Calculated properties

Os grown pseudomorphically on Nb(100) by r2SCAN+rVV10 => biaxial misfit strain (positive if stretched) (against bcc (100) at the same volume per atom) 8.7 %
gas-phase ion-pair formation e⁻ + CuH(hfac) → Cu(hfac)⁺ + H⁻ + e⁻, hfac: hexafluoroacetylacetonato by PBE0-D3(BJ)//ωB97X-D3(BJ) (remark: not checked against measurements) => thermochemical threshold energy at 0 K 9.85 eV